Computed values

HfZrO4 (Pmmn) was studied in DFT-LDA, where its volume equals 11 A^3/atom.